DFT results

We ran PBEsol on the (110) surface of RuNiAl2 (P4/mmm) (4.2 Å film) and found that its mean distance to the closest neighbouring atom is 2.471 Å, its distance between the top and bottom atomic planes of the slab is 2.148 Å and its shortest interatomic distance is 2.448 Å.